When Ga3NiCo2 [P-3m1] is calculated with DFT (r2SCAN), the bulk modulus B is 177 GPa.
When M'-type gadolinium orthotantalate is calculated with DFT (r2SCAN), the bulk modulus B is 159 GPa.
We ran DFT (r2SCAN) on Pd2CaB [P6_222] and found that its bulk modulus B is 114 GPa.
When Sc6Li2Sb3Te6 [C2/m] is calculated with DFT (r2SCAN), the bulk modulus B is 38 GPa.
When Sn2Ca3As2Se2 [P-3m1] is calculated with r2SCAN+rVV10, the bulk modulus B is 51 GPa.
We ran r2SCAN+rVV10 on Ti4Sr3Cs2O11F2 [Fmm2] and found that its bulk modulus B is 80 GPa.
When Mg3VO4 [Cmmm] is calculated with r2SCAN+U, the bulk modulus B is 172 GPa.
When BaCu2O4 [P2/m] is calculated with DFT (r2SCAN), the bulk modulus B is 60 GPa.
We ran DFT (r2SCAN) on Ti4NdPb2NaO12 [Pm] and found that its bulk modulus B is 126 GPa.
When La2Hf2O5S2 [I4/mmm] is calculated with DFT (r2SCAN), the bulk modulus B is 131 GPa.
When Ti2Ta2C2Bi [P6_3/mmc] is calculated with DFT (r2SCAN), the bulk modulus B is 172 GPa.
We ran DFT (r2SCAN) on Pd13Fe3 [Amm2] and found that its bulk modulus B is 182 GPa.
When AlCaGeN3 [Cc] is calculated with DFT (r2SCAN), the bulk modulus B is 138 GPa.
When Sc3AsSe [P4/nmm] is calculated with DFT (r2SCAN), the bulk modulus B is 87 GPa.
We ran DFT (r2SCAN) on V4Mn5Co [P2/m] and found that its bulk modulus B is 117 GPa.
We ran DFT (r2SCAN) on V4CrAl4Ga2SiO24 [P1] and found that its bulk modulus B is 107 GPa.